## H-passivated Si(111) (one H per top-layer Si) after substitution of Br for H at 5.2 nm⁻², recoil ejection of Br from the surface, momentum imparted along the outward normal to the topmost atom, Br, held to the surface by 1 Br-Si bond, 1.15 nm² surface cell at 0 K
r²SCAN molecular dynamics results
remark: this method missed its lab check on differences between elements' cohesive energies
threshold energy for recoil ejection: 4.65 eV
ratio of threshold recoil energy to frozen-atom removal energy: 1.31